DFT results

Crystal; Symmetry; Theory; Remark; net magnetization [μB per atom]
Ag2CuAsSe4; I-42m; HSE06 hybrid DFT; -; 0.00
HfCu2O3; No. 193; r2SCAN+U; -; 0.00
Mo3O4; No. 176; r2SCAN meta-GGA; -; 0.00
Ge3SiO8; No. 14; r2SCAN meta-GGA; -; 0.00
Ti3V2O9; C2/c; r2SCAN+U; -; 0.00
WC; Fm-3m; DFT (PBEsol); -; 0.00
TaTi4N5; No. 194; r2SCAN meta-GGA; -; 0.00
Ni2TeS3; R-3m; r2SCAN+rVV10; -; 0.00
Ti4SiN3; No. 166; r2SCAN meta-GGA; -; 0.00
VPbO3; No. 74; r2SCAN+U; -; 0.00
Zn9Cd3Tl8Te16; No. 3; r2SCAN meta-GGA; -; 0.00
Si2C; No. 96; r2SCANh; -; 0.00
Cd4MgCeSr3LiAs7; No. 160; DFT (PBEsol); -; 0.00
Mg4Te3S; No. 156; r2SCAN+rVV10; -; 0.00
FeTlLiKF6; No. 216; r2SCAN meta-GGA; -; 0.00
Hg2Ta3Se6; P3m1; r2SCAN+rVV10; the magnetic order is undecided; 0.15
CuLa2SbSe5; No. 62; r2SCAN+rVV10; -; 0.00
Pt2PdBa6; No. 164; r2SCAN+rVV10; -; 0.00
CuAuAl2Te4; I-4; HSE06+D3; -; 0.00
Cu2LiS2; No. 122; r2SCAN meta-GGA; -; 0.00
La2SiP2O2; No. 72; r2SCAN meta-GGA; -; 0.00
LiMgTiNbO6; R3; r2SCANh; -; 0.00
LiLa2O2(AsO4); P2/c; r2SCAN meta-GGA; -; 0.00
MoNbTaB6; No. 187; r2SCAN meta-GGA; the magnetic order is undecided; 0.00